DFT results

a model fitted to full electron-phonon transport (PBEsol, on bands fitted to HSE06's) gives the terbium bismuth oxide TbBiO3 in R3c, #161 a best power factor with electrons, as a mean over directions, by a model fitted to full matrix elements of 5.3 μW/(cm K²). a model fitted to full electron-phonon transport (PBEsol, on bands fitted to HSE06's) gives germanium tetrabromide in P-43m, #215 (carriers: electrons) a best power factor with electrons, as a mean over directions, by a model fitted to full matrix elements of 4.3 μW/(cm K²). a model fitted to full electron-phonon transport (PBEsol, on bands fitted to HSE06's) gives the barium bismuth oxide BaBi2O6 in P-31m, #162 a best power factor with electrons, as a mean over directions, by a model fitted to full matrix elements of 2.1 μW/(cm K²). a model fitted to full electron-phonon transport (PBEsol, on bands fitted to HSE06's) predicts that 2H-gallium(II) sulfide has a best power factor with electrons, as a mean over directions, by a model fitted to full matrix elements of 17 μW/(cm K²).